{"compound": "NiCu3", "space_group": "R-3m", "system": "+1% biaxial strain in the (0001) plane", "method": "CHGNet 0.3.0 (machine-learned potential)", "cell volume per atom [Å³/atom]": 12}
{"compound": "ZrTiO4", "space_group": "P-4m2", "system": "at 2 GPa", "method": "DFT-PBEsol", "cell volume per atom [Å³/atom]": 10}
{"compound": "LaInO2Se", "space_group": "P2/m", "system": "at 10 GPa", "method": "MACE-MPA-0 (machine-learned potential)", "cell volume per atom [Å³/atom]": 18}
{"compound": "Al2PbSnO6", "space_group": "P4/mmm", "method": "vdW-DF-C09", "cell volume per atom [Å³/atom]": 14}